CsCO3 (R-3c, rhombohedral), Vac_O (q = 0), 40-atom cell by DFT-r2SCAN -> total spin moment ms of the cell 6 μB, largest single-site spin moment (m_max) 0.251 μB